Crystal	System	Theory	Mean length of the stretching bonds [Å]
(101) surface of α-cristobalite SiO₂ with 4.9 Q³ silanols/nm²	band of the symmetric Ru-C stretch of CH bonded to two C and Ru (one mode per cell) at the reacting site before the step O-Ru(C5H5)* + H2O + H2O → O-Ru(OH)* + CpH + H2O (earlier: RuCp2 binds at O-H and loses Cp as CpH), supercell cross-section 1.6 nm²	rev-vdW-DF2	2.126